Calculated properties

Cu2CdSnSe4 in Fmm2, no. 42
functional: TM
computed energy band gap: 0.00 eV
experiment: Cu2CdSnSe4 (tetragonal, I-42m): band gap 0.96 eV

ordered In0.875Ga0.125Se0.5S0.5 in P3m1, no. 156, at 1 GPa
functional: rev-vdW-DF2
computed energy band gap: 0.43 eV

U2NiHgSn2 in P-6m2
functional: DFT (r2SCAN)
computed energy band gap: 0.00 eV

Sr3PbSn2O9 in P-3m1, no. 164
functional: hybrid DFT (HSE06)
computed energy band gap: 1.99 eV

Pd6Cd in R-3, no. 148
functional: HISS
computed energy band gap: 0.00 eV

NdCuSn3 in I4mm, no. 107
functional: HSE12
remark: not the ground state
computed energy band gap: 0.00 eV

CaCu2O3 in Pmmn, -3% uniaxial strain along [100]
functional: optB88-vdW
remark: doubtful: it relaxed to a cell whose proportions differ from the given one's by over 8%
computed energy band gap: 0.00 eV

RbLiGeF6 in P312, +3% biaxial strain in the (11-20) plane
functional: mBEEF
computed energy band gap: 6.84 eV

NbTaGe in I4/mmm, no. 139
functional: r²SCAN-L
computed energy band gap: 0.00 eV

α-Ti3Au in Pm-3m
functional: DFT (PBEsol)
computed energy band gap: 0.00 eV
experiment: Ti3Au (A15, Pm-3n): band gap 0 eV (a metal, no gap)

Ge6Se5Te in C2/m, no. 12, -3% uniaxial strain along [100]
functional: DFT (LDA)
computed energy band gap: 0.00 eV

Ga2AsTe in P63/mmc
functional: hybrid DFT (HSE06)
computed energy band gap: 0.00 eV

Fe3Ni2 in I4/mmm, no. 139
functional: r²SCAN+rVV10
computed energy band gap: 0.00 eV

W2CoAg in Pmm2, no. 25, at 4 GPa
functional: PBEsol+DMFT
computed energy band gap: 0.00 eV

SnMoSe4 in Cm, no. 8, at 4 GPa
functional: hybrid DFT (HSE06)
computed energy band gap: 0.00 eV

AsCl5 in P21/c, no. 14
functional: rVV10
computed energy band gap: 0.73 eV

Zr2SnB in R-3m
functional: hybrid DFT (HSE06)
computed energy band gap: 0.00 eV

C6H12N2PdS4 in P-1, no. 2
functional: HSE06+D3
computed energy band gap: 3.42 eV

Zn3Sb2 in C2/m, +2.4% biaxial strain in the (010) plane, other dimensions held
functional: DFT (r2SCAN)
computed energy band gap: 0.00 eV

K2UO4 in I4/mmm, no. 139
functional: TASK
computed energy band gap: 2.43 eV

TiCrAs2 in Pmc21, no. 26, on the lattice of TiMoAs2
functional: MS-B86bl
computed energy band gap: 0.00 eV

Pd5Ni7 in Cmmm, no. 65, on the lattice of Co5Ni7
functional: DFT (PBEsol)
computed energy band gap: 0.00 eV

PtPdNiGa in Pmmm
functional: HSE12s
computed energy band gap: 0.00 eV

CuS2C2O6H6 in P-1, no. 2
functional: PBE0
computed energy band gap: 4.30 eV

PtInSi in P4/nmm, no. 129, +1.5% uniaxial strain along [110]
functional: hybrid DFT (HSE06)
computed energy band gap: 0.00 eV

HfZr2Pd4As4 in Pm, no. 6
functional: TPSS
computed energy band gap: 0.00 eV

NbOCl2 in C2/m, no. 12
functional: HSE06+D3
computed energy band gap: 1.69 eV

ordered Sb4Se0.5S2.5 in C2/m, no. 12
functional: mBEEF
computed energy band gap: 0.00 eV

InB5P3As3 in Cm, no. 8
functional: GFN1-xTB (tight binding)
remark: doubtful: it relaxed to a cell whose proportions differ from the given one's by over 8%
computed energy band gap: 0.00 eV

ordered Hf0.25Ti0.25Zr0.5S2 in C2, no. 5
functional: DD-r²SCANH
computed energy band gap: 1.31 eV

Sr2GeO4 in Cmce, on the lattice of Sr2SnO4
functional: DFT (LDA)
computed energy band gap: 1.84 eV

rocksalt InP in Fm-3m, no. 225, +0.8% uniaxial strain along [110]
functional: DFT (r2SCAN)
computed energy band gap: 0.00 eV
experiment: unstrained InP (sphalerite, F-43m): band gap 1.35 eV (at Γ)